Simulation summary

DD-PBE0 predicts that interstitial O in loosely packed, low-density amorphous InGaZnO4 (4.75 g/cm³) (at a site where it rests at charge 0 as a peroxide ion, with O bonded to Ga at 1.89 Å, In at 2.15 Å, and O bonded to Zn at 2.05 Å, In at 2.22 Å) (remark: a learned potential made the glass; not checked against measurements, and a related check on crystals missed; one site in one model; includes a lasting rearrangement of the glass) has a (0/−2) transition level below the conduction band of 1.85 eV and a (0/−2) transition level above the valence band of 2.29 eV.